Calculated properties

- PbHgSe$_{2}$ [#123]: PET-OMat-S (machine-learned potential) volume 28.0 Å3/atom